When S on Si's site next to interstitial Ni in diamond cubic Si in Fd-3m (charge +1, spin 1/2, about C1 symmetry) is calculated with r²SCAN on HSE06 geometries, the net spin on all the Ni atoms is 0.19 electrons, the net spin on all the S atoms is 0.07 electrons and the net spin on all the Si atoms is 0.74 electrons.
We ran HSE06 on the Ni_Ti defect in anatase titanium(IV) oxide (charge +1, spin 1/2, about Cs symmetry) (remark: a lower, rearranged state exists) and found that its net spin on all the Ni atoms is -0.02 electrons, its net spin on all the O atoms is 1.05 electrons and its net spin on all the Ti atoms is -0.03 electrons.